## Ag₄Ge₃SnSr₂ (C222), Pd_Ag (site 1 of 3), 1 of 12 replaced
PBEsol results
substitution energy E_sub: -0.82 eV

## V7Al (R-3m), Ga substituting for Al, 1 in 4
PBEsol results
substitution energy E_sub: -0.17 eV

## AgAl₂Sc₂ (P4/mbm), Au_Ag, 1 of 6 replaced
r2SCAN+SOC results
remark: doubtful: it includes the strain energy of another functional's geometry
substitution energy E_sub: -1.27 eV

## Cu2ZnSiS4 (Pmn21), Ge substituting for Si, 1 in 4
HSE06 results
substitution energy E_sub: 0.97 eV

## Y2RuNi3P4 (P-4m2), Sb substituting for P (site 2 of 3), 1 in 16
HSE06 results
substitution energy E_sub: 2.06 eV

## MoN (P6₃/mmc), Pb_Mo (site 2 of 2), 1 of 16 replaced
MACE-MPA-0 (machine-learned potential) results
substitution energy E_sub: 6.27 eV

## Au₄Hf₂Sn₄Zr (Fmm2), Bi_Sn (site 1 of 2), 1 of 12 replaced
r²SCAN results
substitution energy E_sub: 1.05 eV

## CGaTi₂ MAX phase (P6₃/mmc), Pt_Ga, 1 of 8 replaced
SevenNet-l3i5 (machine-learned potential) results
substitution energy E_sub: -0.38 eV

## Ir5Sn7 (I4mm), Co substituting for Ir (9-fold site), 1 in 15
SevenNet-0 (machine-learned potential) results
substitution energy E_sub: 0.40 eV

## Hf2CN (R3m), B substituting for C, 1 in 7
HSE06 results
substitution energy E_sub: 1.46 eV

## Al₂CaLaSi₂ (P-3m1), Zr_Ca, 1 of 4 replaced
PBEsol results
substitution energy E_sub: -0.11 eV

## Au₂In₇Sr₃ (C2/m), Ga_In (7-fold site), 1 of 21 replaced
HSE06 results
substitution energy E_sub: 0.06 eV